DFT results

rhombohedral NbBTe (R3̄m, no. 166)
functional: HSE06+D3(BJ)
elastic constant C33: 159.8 GPa
elastic constant C44: 75.78 GPa
Poisson's ratio (Hill average): 0.156

tetragonal InGaAsBi (P4̄m2, no. 115)
functional: HSE
elastic constant C33: 76.28 GPa
elastic constant C44: 32.66 GPa
Poisson's ratio (Hill average): 0.270
longitudinal speed of sound in a polycrystal: 3.620 km/s
transverse speed of sound in a polycrystal: 2.032 km/s
elastic Debye temperature: 216.4 K

tetragonal SrIr₂As₂ (I4/mmm, no. 139)
functional: GGA-PBEsol
elastic constant C33: 110.2 GPa
elastic constant C44: 4.70 GPa
Poisson's ratio (Hill average): 0.382

LaGaAl3 (I4mm)
functional: GGA-PBEsol
elastic constant C33: 119.2 GPa
elastic constant C44: 36.95 GPa
Drude plasma energy (mean over directions): 5.133 eV
Drude plasma energy (in the basal plane): 4.807 eV
Drude plasma energy (along c): 5.729 eV
resistivity times mean free path, ρλ (mean over directions): 12.74 10⁻¹⁶ Ω m²